First-principles data

RbK₂MgBr₅ in Immm, No. 71 by r²SCAN+rVV10 -> electron effective mass m* 0.37 m0
KMnCr₂O₈ in P1̄, No. 2 by r²SCAN+U -> electron effective mass m* 12.00 m0
Na2MgBr4 in Cmmm by r²SCAN+rVV10 -> electron effective mass m* 0.34 m0
C₇H₆CuIN₄ in P1̄, No. 2 by r²SCAN+rVV10 -> electron effective mass m* 4.90 m0